First-principles data

At the r2SCAN+rVV10 level, tetragonal (P42/nmc) Hf0.5Zr0.5O2:Al with Al at a cation-site fraction of 6.25% and compensating V_O at an O-site fraction of 1.56% (Hf15Zr15Al2O63 SQS supercell, one configuration, matched to the polar phase's (111) plane at +3% biaxial strain, own lowest-energy orientation) (remark: the tetragonal cell is distorted, and is tetragonal only on average) shows a volume per cation site of 33.86 Å³ and a mean in-plane stress (positive if tensile) of 3.2 GPa.